First-principles data

[r2SCAN meta-GGA] TaFeSi (space group P-62m): V/N = 13.6 A^3/atom
[r2SCAN meta-GGA] YScIn (space group P63/mmc): V/N = 25.8 A^3/atom
[r2SCAN meta-GGA] CaLa2TiO6 (space group R-3): V/N = 13.6 A^3/atom
[r2SCAN meta-GGA] Zr2NbPt (space group P4/mmm): V/N = 19.2 A^3/atom
[r2SCAN meta-GGA] MgCd2As2 (space group P-3m1): V/N = 22.3 A^3/atom
[r2SCAN meta-GGA] Rb2Na3H5 (space group C2/m): V/N = 18.8 A^3/atom
[r2SCAN+rVV10] K3Tl4I8 (space group C2/m): V/N = 44.5 A^3/atom
[r2SCAN meta-GGA] MgPt7Bi2P2 (space group I4/mmm): V/N = 18.8 A^3/atom
[r2SCAN+U+rVV10] RbAgCoBr4 (space group P21/m): V/N = 29.9 A^3/atom
[r2SCAN meta-GGA] Lu(SeO3)F (space group P21/m): V/N = 16.0 A^3/atom
[r2SCAN+rVV10] BaNiBi2 (space group Cmcm): V/N = 28.4 A^3/atom
[r2SCAN meta-GGA] Sc5Mg2Pd2Ag (space group P4/mbm): V/N = 21.6 A^3/atom
[r2SCAN+rVV10] C24H19NO5S (space group P1): V/N = 9.6 A^3/atom
[r2SCAN meta-GGA] ZrRh5P (space group P4/mmm): V/N = 14.7 A^3/atom
[r2SCAN+rVV10] Ca4GeSe5 (space group I4): V/N = 25.4 A^3/atom
[r2SCAN+U] YNi4Au3O12 (space group Im-3): V/N = 10.2 A^3/atom
[r2SCAN meta-GGA] MgAg3Au2 (space group Cmmm): V/N = 17.4 A^3/atom
[r2SCAN+rVV10] LiTlTmCl5 (space group C2/c): V/N = 27.6 A^3/atom
[r2SCAN+rVV10] Sr3LaSb3 (space group Cc): V/N = 34.5 A^3/atom
[r2SCAN+rVV10] BaCaMgSbP (space group Cmc21): V/N = 30.1 A^3/atom
[r2SCAN meta-GGA] CaPt4As6 (space group C2/c): V/N = 19.5 A^3/atom
[r2SCAN+rVV10] PrSBr (space group P21/c): V/N = 28.7 A^3/atom
[r2SCAN+U] NaNi4(PO4)3 (space group Pnnm): V/N = 11.6 A^3/atom
[r2SCAN meta-GGA] Ca4NiZn3 (space group Pmm2): V/N = 25.0 A^3/atom